First-principles data

Crystal, Method, Remark, ΔE of reaction with adsorbates at infinite separation [eV]
the reaction SiF(CH3)3* → Si(CH3)3* + F* on Ru(0001), optB88-vdW//rev-vdW-DF2, not checked against measurements, 0.48
the reaction MoOBr2* → MoBr2* + O* on Mo(110), optB88-vdW//rev-vdW-DF2, this method puts whole depositions too far uphill, -0.79